Calculated properties

α-cristobalite SiO2(101) with 4.9 single silanols per nm², band of the Ta-O stretch of OH bonded to Ta (mixed with the bend of OH bonded to Ta; the higher in wavenumber of 2 such; one mode per cell) at the reacting site before the step Ta-O-H* + HfCl4 → Ta-O-HfCl3* + HCl (earlier: TaCl5 binds at O-H and loses Cl as HCl, then H2O replaces the grafted group's Cl with OH, releasing HCl (four times)), 1.6 nm² cell by DFT-PBEsol (remark: such values missed their lab check in r2SCAN+rVV10) => harmonic frequency 743 1/cm
aqueous etch step in which HF$_2$⁻ breaks the Si-O bond of the Ga-silicate cluster Si(OH)$_3$-OGa(OH)$_2$(H$_2$O), 3 additional explicit H₂O, etchant at 1 mol L⁻¹, associative reaction path by r2SCAN-D4/SMD//B3LYP-D4 (remark: this method missed its lab check; the change with temperature is unreliable; the metal has fewer neighbors than in many solids, so may react far more easily than its film; the metal may hold too few waters; forms with a further bridge, which can be much lower, were left out) => lg(k/s⁻¹) per bond from Eyring theory at 80 °C and c(etchant) = 1 mol/L 6.0
gaseous guan, name: the neutral radical of the N,N'-diisopropyl-2-dimethylamidoguanidinato ligand by G0W0@ωB97X-D3(BJ)//ωB97X-D3(BJ) (remark: not checked against measurements) => vertical ionization energy from occupied level 1 (counted from the HOMO, degenerate levels as one) 8.5 eV, vertical ionization energy from occupied level 2 (counted from the HOMO, degenerate levels as one) 8.9 eV, vertical ionization energy from occupied level 3 (counted from the HOMO, degenerate levels as one) 9.5 eV, vertical ionization energy from occupied level 4 (counted from the HOMO, degenerate levels as one) 9.9 eV, vertical ionization energy from occupied level 5 (counted from the HOMO, degenerate levels as one) 11.1 eV, vertical ionization energy from occupied level 6 (counted from the HOMO, degenerate levels as one) 11.6 eV
bare CaO(100), reaction CaCl2* + TMEDA(g) → CaCl2(TMEDA)* (TMEDA = tetramethylethylenediamine) at a top Ca atom (originally bonded to 5 O), 1.37 nm² cell by RPBE//r2SCAN+rVV10 (remark: not checked against measurements; a state may be metastable) => ΔE of ligand uptake 0.38 eV
one tin atom incorporated on the silicon sublattice of TiSi at 5.0 Å below the Si/Ti-terminated (210) face, a > c > b by RPBE on rescaled rev-vdW-DF2 geometries (remark: the same calculation in rev-vdW-DF2 missed its lab check on pure metals) => impurity formation energy E$_{form}$ for Sn in place of Si, relative to the elemental solids α-Sn and Si 2.04 eV
4H-SiC, Nb$_{Si}$ center, 4H polytype, charge -1, spin 1, on the quasi-cubic site of Si, about C3v symmetry, nucleus: C with 3 Si at 1.83 to 1.84 Å and 1 Nb at 2.08 Å, 2.08 Å from the atom with the most spin, mean of 3 alike by PBEsol on HSE06 geometries => isotropic ¹³C hyperfine coupling constant -4.27 MHz, ¹³C anisotropic hyperfine parameter b (A∥ = a + 2b) 1.21 MHz, spin density integrated over the atom's Voronoi cell 0.058 electrons
the reaction Hf(CH3)Cp2* → Hf(CH3)(Cp)* + (Cp)* on Si-terminated HfSi(210) (axes b < c < a) by harmonic transition-state theory on RPBE//rev-vdW-DF2 => log10(k$_1$/s⁻¹), forward step, T = 200 °C 11.2, log10(k$_1$/s⁻¹), forward step, T = 300 °C 11.4, log10(k$_1$/s⁻¹), forward step, T = 400 °C 11.6, log10(k$_{rev}$/s⁻¹) at 300 °C, per site at unit coverages 4.3
the reaction ZrBr4* + SiH3* → ZrBr3* + SiH3Br* on Si-terminated ZrSi2(021) (axes c < a < b) by RPBE//rev-vdW-DF2 (remark: the saddle is only one stage's, and another may be higher; a lower path, on which other bonds change too, may exist; the barrier may be too low, as DFT didn't follow the whole path; DFT didn't follow the whole path) => E$_a$ relative to separately adsorbed reactants 1.29 eV
zb-ZnS(110) with one H$_2$S per outermost Zn, 1/3 dissociated into SH + H, Cl atom (in Cl4Hf; bonded to Hf, and to Zn of the surface) of reacted HfCl4 (turned into Cl4H2HfS (with H2S from the slab, on S and Zn)), surface coverage 0.82 nm⁻² by HSE06 ΔSCF on r2SCAN+rVV10 geometries (remark: its lab check passed, but had no case like this; the surface is metastable, as it has a lower form; other products may be lower) => BE(Cl 2p3/2) relative to E$_{vac}$ of the surface prior to adsorption (single-line experimental calibration) 203.61 eV
low-density amorphous InGaZnO$_4$ (mass density 5.24 g/cm³) containing an H_i defect by HSE06 + transition-state theory with r2SCAN prefactors (remark: a learned potential made the glass; the activation energy is too high, to judge by measurements) => standard deviation across samples of the Arrhenius activation energy of defect diffusion, charge state +1, 100 to 400 °C 0.17 eV
GB diffusion of Cl in the Σ5 (310)[001] symmetric tilt GB of fcc Rh by RPBE (remark: the same calculation in r2SCAN missed its lab check) => E$_{seg}$ relative to the most stable bulk Rh site (negative = bound) -1.45 eV
transfer of one N(CH$_3$)$_2$ ligand from adsorbed Al(N(CH$_3$)$_2$)2 to the Al/Ru-terminated RuAl(110) surface to leave adsorbed Al(N(CH$_3$)$_2$) by r2SCAN+rVV10//rev-vdW-DF2 (remark: the same calculation in rev-vdW-DF2 missed its lab check; the slab's lower magnetic state isn't used) => activation energy from the adsorbed reactant 0.56 eV
gas-phase proton-transfer reaction SiBr(NH$_2$)$_3$ + NH$_3$ → Si(NH$_2$)$_4$ + HBr by ωB97M-V//ωB97X-D3(BJ) => enthalpy change of the reaction at 298 K 34.4 kJ/mol, ΔG$_r$ at 1 bar and 100 °C 43.6 kJ/mol, ΔG$_r$ at 1 bar and 200 °C 45.8 kJ/mol, ΔG$_r$ at 1 bar and 300 °C 47.8 kJ/mol, ΔG$_r$ at 1 bar and 400 °C 49.6 kJ/mol
amorphous 3:2:1 indium-gallium-zinc oxide, O atom (bonded to 1 In and 2 Ga; 3.82 Å from the defect) at interstitial H (charge -1; as a hydroxyl; nearest metals Zn at 2.4 Å, Ga at 2.4 Å, Ga at 2.5 Å, Ga at 2.7 Å and In at 2.9 Å) by DFT-r2SCAN (remark: such values missed their lab check; a learned potential made the glass; metals trap two of the electrons, and in HSE06 such forms are almost never as stable as charge +1; includes a lasting rearrangement of the glass) => ¹⁷O quadrupolar coupling constant C_Q 5.48 MHz, η$_Q$ 0.39
monoclinic HfO$_2$ (space group P2$_1$/c), Co$_{Hf}$ center, charge state -2, 3 unpaired electrons, free-carrier scattering neglected, directionally averaged by HSE06 (partly with r2SCAN force constants) + T-matrix and Boltzmann transport (remark: the same calculation in r2SCAN missed its lab check on dopants that give free carriers; the defect's scattering is probably a little low; leaves out scattering by the defect's spin or reorientation; the host's anharmonic force constants fit less well than usual) => 300 K lattice thermal conductivity at a defect density of 1E17 cm-3 13.1 W/mK, phonon thermal conductivity at 300 K and a defect density of 1 × 10¹⁸ cm⁻³ 13.0 W/mK, phonon thermal conductivity at 300 K and a defect density of 1 × 10¹⁹ cm⁻³ 12.8 W/mK, κ$_{latt}$(300 K) at a defect concentration of 1×10²⁰ cm⁻³ 11.3 W/mK, lattice thermal conductivity at 300 K for a defect concentration of 1 × 10²¹ cm⁻³ 6.52 W/mK
monoclinic ZrO$_2$, Mg$_{Zr}$-Ta$_{Zr}$ pair, charge 0, spin 1/2, about C1 symmetry, nucleus: Zr with 7 O at 2.06 to 2.26 Å, 2.26 Å from the atom with the most spin by PBEsol on HSE06 geometries (remark: this charge is never the stable one) => e²qQ/h (⁹¹Zr) -27.9 MHz, spin density integrated over the atom's Voronoi cell -0.012 electrons
amorphous form of Ga$_2$O$_3$, Ga atom (bonded to 4 O; to 5 O without the defect; 2.51 Å from the defect) at an O vacancy (charge 0; the missing O was bonded to 3 Ga; nearest metals Ga at 1.4 Å, Ga at 1.7 Å, Ga at 2.5 Å, Ga at 3.3 Å and Ga at 3.4 Å) by LAK on r2SCAN geometries (remark: such values missed their lab check; a learned potential made the glass) => ⁷¹Ga NMR quadrupolar coupling parameter C_Q 14.5 MHz
Co substituting for Al at the Σ5 (310)[001] symmetric tilt grain boundary in L12 Al$_3$Sc, 0.95 at/nm² of solute by RPBE (remark: not checked against measurements) => energy of segregation from the same kind of site in bulk Al$_3$Sc to the most stable site (negative if bound) -1.28 eV
wurtzite ZnO (space group P6$_3$mc), Li$_{Zn}$-S$_{O}$ pair, ground-state configuration in each charge state by DFT-r2SCAN (remark: not checked against measurements) => P$_{min}$ (q = +1, E$_F$ at VBM), lowest principal value of the elastic dipole tensor P$_{ij}$ (P > 0 for expansion) 3.6 eV, middle principal elastic dipole moment at charge +1, Fermi level at VBM (sign convention: positive expands the crystal) 11.7 eV, largest principal elastic dipole component, q = +1, Fermi level referenced to and set at the VBM (positive sign for lattice dilation) 15.5 eV
Tm-doped polar orthorhombic Hf$_{0.5}$Zr$_{0.5}$O$_2$ (Pca2₁) with Tm on 6.25% of cation sites and charge-compensating vacancies on 1.56% of O sites, unstressed, disorder represented by a single Hf$_{15}$Zr$_{15}$Tm$_2$O$_{63}$ quasirandom cell by DFT-HSE06 => average low-frequency dielectric constant at constant strain 22.6, static dielectric constant along the long a axis at fixed strain 19.5, static dielectric tensor component ε$_{22}$ at constant strain 23.8, clamped static relative permittivity along the polar axis c 24.4
amorphous 1:1:2 indium-gallium-zinc oxide, O atom (bonded to 1 In, 1 Ga and 2 Zn; 2.81 Å from the defect) at an O vacancy (charge 0; the missing O was bonded to 1 In and 2 Zn; nearest metals Zn at 1.6 Å, Zn at 1.6 Å, In at 2.1 Å, Zn at 2.8 Å and In at 3.0 Å) by DFT-r2SCAN (remark: not checked against measurements; a learned potential made the glass; with the core hole its sign may differ) => O 1s BE shift (initial state only) vs. mean O BE of the defect-free film 0.19 eV, O 1s binding energy shift in the initial-state approximation, relative to the same atom without the defect 0.12 eV
*N$_2$O → *N$_2$ + *O on CH$_2$CHCH$_2$*-precovered Mo(110), 2.7 CH$_2$CHCH$_2$* nm⁻², simulation cell of 1.12 nm² in the surface plane by harmonic transition-state theory on RPBE//rev-vdW-DF2 (remark: an adsorbed state may be short-lived; it may split as it lands) => log10(k$_1$/s⁻¹), forward step, T = 200 °C 12.8, log10(k$_1$/s⁻¹), forward step, T = 300 °C 12.8, log10(k$_1$/s⁻¹), forward step, T = 400 °C 12.8
the reaction CH2N* → CH2* + N* on Mo/Si-terminated tetragonal MoSi2(110) by optB88-vdW//rev-vdW-DF2 (remark: the same calculation in rev-vdW-DF2 missed its lab check) => activation energy from the adsorbed reactant 1.31 eV
CuCl(110) surface, reaction Cu* + Cl* + HI(g) → Cu vacancy + CuI(g) + HCl(g) at a top Cu atom (originally bonded to 3 Cl), lateral cell area of 1.60 nm² by RPBE//r2SCAN+rVV10 (remark: r2SCAN+rVV10 missed its lab check on which materials etch; the whole slab distorted, so it may not be the real surface) => overall energy of reaction per atom etched 1.15 eV
reaction ZrBr$_2$* → ZrBr* + Br* on Al-terminated D023-ZrAl$_3$(110) by harmonic transition-state theory on rev-vdW-DF2 (remark: this method missed its lab check on barriers; the saddle has no imaginary mode on a rigid slab) => log10(k$_1$/s⁻¹), forward step, T = 200 °C 5.7, log10(k$_1$/s⁻¹), forward step, T = 300 °C 6.9, log10(k$_1$/s⁻¹), forward step, T = 400 °C 7.7, log10(k$_{rev}$/s⁻¹) at 300 °C, per site at unit coverages 7.9
substitutional La on the Ta site in amorphous Ta$_{39}$Al$_{14}$N$_{47}$, averaged over the different sites by DFT-r2SCAN (remark: not checked against measurements; a learned potential made the glass; only 2 sites gave a value; sites were chosen for an easy hop of the host's atom) => vacancy binding energy, E$_b$, with a neighbouring Ta vacancy (positive if attractive) 0.50 eV, ΔQ relative to Ta self-diffusion (ΔE$_m$ − E$_b$, vacancy mechanism, E$_b$ > 0 for attraction) -0.75 eV
substrate-free film of 3 cation layers cut parallel to (0001) from a wurtzite-type GaN crystal (P63mc), 2×2 slab, positive and negative faces covered with OH⁻ and H⁺, respectively, at 3 per 35 Å² each by one-shot HSE06 on r2SCAN+rVV10 orbitals and geometries (remark: not checked against measurements; sensitive to the arrangement of H; the k-mesh can miss a band edge) => electron affinity from the bulk CBM at the positive polar surface 2.34 eV
p(2×2)-O/Ir(111) (0.25 ML, fcc hollow), surface Ir atom (bonded to 9 Ir, and to Br of the adsorbate; 1.2 Å below the adsorbate-free surface's top heavy atom; one of 4 alike) beside reacted SiBr4 (split into Br2Si (on Ir and O) and 2 × Br (on Ir)), surface coverage 0.98 nm⁻² by r2SCAN on r2SCAN+rVV10 geometries (remark: other products may be lower) => Bader charge on Ir in the ground state 0.02 e, final-state partial charge on Ir from Bader analysis, including the charge of the core hole -0.14 e, range (max − min) of Ir 4f7/2 shifts over like atoms in the initial-state approximation 0.25 eV
the aqueous cleavage of the Si-Ge bond of Si(GeH3)(OH)2-GeH3 (a cluster model of SiGe) by HF, 1 further explicit water, etchant at 1 mol/L, associative path by ωB97M-V/SMD//B3LYP-D4 (remark: this method missed its lab check; the change with temperature is unreliable; ωB97M-V's barriers for Ge and SiGe are far above those from measured etch rates) => Gibbs free energy of activation ΔG‡ at 80 °C for the greatest climb from the reactants or any previously reached minimum 88.1 kJ/mol, lg(k/s⁻¹) per bond from Eyring theory at 80 °C and c(etchant) = 1 mol/L -0.2
SiHCl3 adsorbed on Ni/Si-terminated NiSi(111) precovered with 1.9 dmap per nm², 1.54 nm² cell, dmap: 1-dimethylamino-2-propoxide by RPBE//rev-vdW-DF2 (remark: the same calculation in rev-vdW-DF2 missed its lab check on clean surfaces; the layer has a lower arrangement that the search missed) => chemisorption or physisorption energy (negative if bound) 0.28 eV
cubic Y2O3 (space group Ia-3), Al on Y's site next to Ca on Y's site, charge -1, on the Y site with 6 O at 2.25 to 2.33 Å, atom: O with 1 Al at 1.85 Å, 2 Y at 2.38 to 2.40 Å and 1 Ca at 2.57 Å, 1.8 Å from the defect by r2SCAN ΔSCF (remark: such values missed their lab check) => change in oxygen 1s binding energy from its perfect-crystal value -0.28 eV, initial-state contribution to the O 1s core-level shift relative to the perfect crystal -0.43 eV, final-state relaxation contribution to the O 1s BE shift from the perfect-lattice value 0.15 eV
diamond-cubic Ge (space group Fd-3m), Mn on Ge's site, at the measured lattice, charge -2, spin 5/2, about Td symmetry, nucleus: Mn with 4 Ge at 2.45 to 2.46 Å, part of the defect and with the most spin by DFT-HSE06 (remark: not checked against measurements) => manganese-55 quadrupolar coupling constant 0.00 MHz